Simulation summary

With PBEsol+DMFT, we obtain for InIrFeHf (space group F-43m, No. 216) (-1.2% biaxial strain in the (110) plane) a calculated band gap of 0.0 eV.
With HSE12, we obtain for Ca2TiO4 (space group I4/mmm) a calculated band gap of 4.0 eV.
With HISS, we obtain for B2S2O9 (space group C2) a calculated band gap of 10.3 eV.
Calculations on SrAs2Se4 (space group P1, No. 1) with HSE06 hybrid DFT yield a calculated band gap of 1.6 eV.